DFT results

r²SCAN gives CdTe (F-43m) with Cl on 6.25% of the Te sites (9.0×10²⁰ cm⁻³) (periodic array of neutral dopants, at the undoped r2SCAN+rVV10 lattice, site symmetry -43m) (remark: not checked against measurements) a mean Cl nearest-neighbour bond length of 2.805 angstrom, an off-site displacement of the chlorine atom of 0.00 angstrom and a mean radius R1 of the replaced atom's first coordination shell in the dopant-free host of 2.822 angstrom.